First-principles data

Within r2SCAN, Si-site Sn in TaSi2 in P6_222, hexagonal (remark: not checked against measurements) is found to have a heat of solution of tin (references: bulk Sn and bulk Si) of 1.72 eV.
Within RPBE on r2SCAN geometries, Ta-site Rh in TaN in P-62m, hexagonal (energetically preferred site among the inequivalent ones) (remark: not checked against measurements; may not be converged with the cell's size) is found to have a heat of solution of rhodium (references: bulk Rh and bulk Ta) of 3.11 eV.
Ag on Al's site in Al in Fm-3m was studied in r2SCAN (remark: not checked against measurements), where its E_sol(Ag) vs. bulk Ag equals 0.21 eV.
Within r2SCAN, Cl trapped at a vacancy of C in Ta2AlC in P6_3/mmc, hexagonal (Cl coordinated by 6 Ta and 6 C, vacancy formation energy included, Cl referenced to Cl2 gas and removed C to elemental C) (remark: not checked against measurements; a site further from the vacancy may bind it more) is found to have a solution energy without ZPE correction of 5.46 eV and a ZPE-corrected solution energy of 5.51 eV.
One He atom in Y2Si2O7 with an amorphous structure (lowest-energy interstitial site of one cell, centre 2.56 Å from the nearest pristine host atom, shortest contact with the host He···O 2.60 Å) was studied in rev-vdW-DF2 on r2SCAN+rVV10 geometries (remark: not checked against measurements; a learned potential made the glass), where its E_sol (vs. free gas, < 0 if bound) equals 0.06 eV.
Within optB86b-vdW on r2SCAN geometries, Pt-site W in PtAl2 in Fm-3m, cubic (element-rich limits at μi = μi(pure element) or where a vacancy formation energy reaches zero, other compounds neglected) (remark: not checked against measurements) is found to have a heat of solution of bulk tungsten at the Pt-rich limit of 4.82 eV and a heat of solution of bulk tungsten at the Al-rich limit of 2.16 eV.
Si-site In in Pd2Si in P-62m, hexagonal (energetically preferred site among the inequivalent ones) was studied in PBEsol on r2SCAN geometries (remark: not checked against measurements), where its heat of solution of indium (references: bulk In and bulk Si) equals 0.85 eV.
Within rev-vdW-DF2 on r2SCAN+rVV10 geometries, one H2 molecule in amorphous La2Si2O7 (at one cell's lowest site, centred 2.7 Å from the nearest atom of the undisturbed glass, closest contact H to O 2.48 Å) (remark: not checked against measurements; a learned potential made the glass) is found to have an E_sol (vs. free gas, < 0 if bound) of -0.08 eV.